{"formula": "Ru(0001) with one hcp-bound O atom per four top-layer Ru atoms (2×2 periodicity)", "case": "C atom (bonded to 2 H, C and Ru) of intact adsorbed RuCpEt(CO)2, areal coverage of 0.99 per square nanometer", "xc": "r2SCAN+rVV10", "remark": "at best metastable, as a reacted form is lower", "shortest bond length C-H [Å]": 1.08, "longest bond length C-H [Å]": 1.09, "bond length C-C [Å]": 1.51, "bond length C-Ru [Å]": 2.22, "height above the adsorbate-free surface's top heavy atom [Å]": 2.6}
{"formula": "amorphous SiO2 with 4.1 OH per nm²", "case": "C atom (in a molecule with no bond to the surface; bonded to 2 H and 2 C; one of 2 alike) of intact adsorbed tricarbonyl(1,3-cyclohexadiene)ruthenium, coverage 0.69 per nm²", "xc": "r2SCAN+rVV10", "remark": "one small patch, and a learned potential made the glass; the surface is metastable, as it has a lower form", "shortest bond length C-H [Å]": 1.09, "longest bond length C-H [Å]": 1.10, "shortest bond length C-C [Å]": 1.51, "longest bond length C-C [Å]": 1.54, "height above the adsorbate-free surface's top heavy atom [Å]": 0.9}